Simulation summary

| crystal | symmetry | functional | remark | conduction-band effective mass [mₑ] |
|---|---|---|---|---|
| AlGa2In2As5 | R3m | r2SCAN+SOC | doubtful: the gap is so narrow that the bands may be inverted | 0.04 |
| Zn2SeTe | P3m1 | DFT (r2SCAN) | - | 0.13 |
| ScIn2SbTe6 | Pm | DFT (r2SCAN) | - | 0.49 |
| ZrCdAg2Te4 | I-42m | TM | doubtful | 0.50 |
| AuCs4I2Cl | P2/m | mBEEF | doubtful | 0.74 |
| Sn2HgMgAs3P | P1 | DFT (r2SCAN) | - | 0.03 |
| Sc2O2S | P-3m1 | DFT-PBEsol | - | 0.78 |
| CaLiSb | P4/nmm | DFT-PBEsol | doubtful | 0.17 |
| Sn2CaSe3 | Immm | SG4 | - | 0.16 |
| AlAuBa2O4 | P4/mmm | DFT-PBEsol | doubtful | 1.01 |
| TaIrGe | F-43m | hybrid DFT (HSE06) | - | 0.28 |
| Zn2Pb3S5 | C2/m | DFT (r2SCAN) | - | 0.23 |